Computed values

| Formula | Space group | Method | Remark | Result |
|---|---|---|---|---|
| AcMn2As2 | I4/mmm | r2SCAN | - | maximum local magnetic moment 3.82 μ_B; J$_s$ 0.00 T; abs(P(E$_F$)) 0.0 %; lowest energy among non-FM spin configurations, referenced to FM -252 meV per magnetic atom |
| perovskite NdCuO$_3$ | Pnma | r2SCAN | 4f moments left out | maximum local magnetic moment 0.74 μ_B; J$_s$ 0.00 T; lowest energy among non-FM spin configurations, referenced to FM -117 meV per magnetic atom |
| CsBaCo2O6 | P4/nmm | r2SCAN | - | maximum local magnetic moment 2.52 μ_B; J$_s$ 0.67 T; abs(P(E$_F$)) 77 %; lowest energy among non-FM spin configurations, referenced to FM 24 meV per magnetic atom |
| SnVCl$_8$ | P2/m | r²SCAN+U+rVV10 | - | maximum local magnetic moment 1.01 μ_B; J$_s$ 0.00 T; lowest energy among non-FM spin configurations, referenced to FM -1 meV per magnetic atom |
| Li2TcI6 | C2/m | optB88-vdW | - | maximum local magnetic moment 2.11 μ_B; J$_s$ 0.00 T; lowest energy among non-FM spin configurations, referenced to FM -23 meV per magnetic atom |
| Mn$_2$PtO$_6$ | P4$_2$/mnm | r²SCAN+U | - | maximum local magnetic moment 2.53 μ_B; J$_s$ 0.00 T; lowest energy among non-FM spin configurations, referenced to FM -40 meV per magnetic atom |
| LaMnAl$_3$ | I-4m2 | r2SCAN | - | maximum local magnetic moment 3.86 μ_B; J$_s$ 0.43 T; abs(P(E$_F$)) 41 %; lowest energy among non-FM spin configurations, referenced to FM 87.9 meV per magnetic atom |
| CrV$_3$O$_6$ | Ia-3 | r2SCAN | - | maximum local magnetic moment 2.42 μ_B; J$_s$ 0.00 T; lowest energy among non-FM spin configurations, referenced to FM -8 meV per magnetic atom |
| Cs2KMnO4 | Cmc21 | r²SCAN+U | the magnetic order is undecided | maximum local magnetic moment 1.55 μ_B; J$_s$ 0.00 T; lowest energy among non-FM spin configurations, referenced to FM 0.0 meV per magnetic atom |
| Ba$_2$La$_3$Sb$_3$As | P6$_3$/mcm | r2SCAN | the magnetic order is undecided | maximum local magnetic moment 0.06 μ_B; J$_s$ 0.03 T; abs(P(E$_F$)) 38 %; lowest energy among non-FM spin configurations, referenced to FM 2 meV per magnetic atom |
| Li$_4$Cu$_2$NiO$_5$ | Pmmm | r2SCAN | - | maximum local magnetic moment 0.57 μ_B; J$_s$ 0.00 T; lowest energy among non-FM spin configurations, referenced to FM -137 meV per magnetic atom |
| Na$_6$Li$_4$Cr$_5$F$_{24}$ | I4$_1$/a | r²SCAN+U | the magnetic order is undecided | maximum local magnetic moment 3.09 μ_B; J$_s$ 0.43 T |
| SrCaCuO$_3$ | Imm2 | r2SCAN | - | maximum local magnetic moment 0.46 μ_B; J$_s$ 0.00 T; lowest energy among non-FM spin configurations, referenced to FM -78 meV per magnetic atom |
| MnFe$_2$VO$_6$ | R3 | r2SCAN | - | maximum local magnetic moment 3.70 μ_B; J$_s$ 0.12 T; abs(P(E$_F$)) 100 %; lowest energy among non-FM spin configurations, referenced to FM -201 meV per magnetic atom |
| GdU$_2$O$_6$ | Imm2 | r²SCAN+U | - | maximum local magnetic moment 6.87 μ_B; J$_s$ 0.00 T; lowest energy among non-FM spin configurations, referenced to FM -3 meV per magnetic atom |
| Ca$_2$Fe$_3$O$_7$ | C2/m | r²SCAN+U | - | maximum local magnetic moment 3.84 μ_B; J$_s$ 0.00 T; abs(P(E$_F$)) 0.0 %; lowest energy among non-FM spin configurations, referenced to FM -27 meV per magnetic atom |
| Rb$_2$KMoF$_6$ | Fm-3m | PBE | - | maximum local magnetic moment 1.69 μ_B; J$_s$ 0.00 T; lowest energy among non-FM spin configurations, referenced to FM -1 meV per magnetic atom |
| K2CrVCl6 | I4/m | r²SCAN+U | - | maximum local magnetic moment 3.45 μ_B; J$_s$ 0.00 T; lowest energy among non-FM spin configurations, referenced to FM -3 meV per magnetic atom |
| KNb$_3$Te$_6$ | P-62m | r²SCAN+rVV10 | the magnetic order is undecided | maximum local magnetic moment 0.46 μ_B; J$_s$ 0.00 T; abs(P(E$_F$)) 0.0 %; lowest energy among non-FM spin configurations, referenced to FM -1 meV per magnetic atom |
| NaTcO(AsO$_4$) | Pna2$_1$ | r2SCAN | - | maximum local magnetic moment 1.50 μ_B; J$_s$ 0.00 T |
| Ba3NiO4 | R-3c | PBE | - | maximum local magnetic moment 1.22 μ_B; J$_s$ 0.16 T; lowest energy among non-FM spin configurations, referenced to FM 1 meV per magnetic atom |
| HgPdF4 | P21/c | r2SCAN | - | maximum local magnetic moment 1.37 μ_B; J$_s$ 0.00 T; lowest energy among non-FM spin configurations, referenced to FM -50 meV per magnetic atom |
| Ti3Nb3Sn2 | R32 | PBE | - | maximum local magnetic moment 0.08 μ_B; J$_s$ 0.03 T; abs(P(E$_F$)) 2 %; lowest energy among non-FM spin configurations, referenced to FM 0.0 meV per magnetic atom |
| MgNiCo$_2$O$_4$ | C2/m | r²SCAN+U | - | maximum local magnetic moment 2.60 μ_B; J$_s$ 0.62 T; lowest energy among non-FM spin configurations, referenced to FM -58 meV per magnetic atom |